cubic rubidium auride [Pm3̄m]
functional: DFT (PBEsol)
volumetric mass density: 7.20 g/cm3
density of states at the Fermi energy: 0.01 per eV per atom
experiment: density = 6.78 g/cm³ (CsCl type)

tetragonal Sr₂Fe₂O₅ [P4/mmm]
functional: r2SCAN+U
volumetric mass density: 5.20 g/cm3
energy relative to competing phases: 34 meV per atom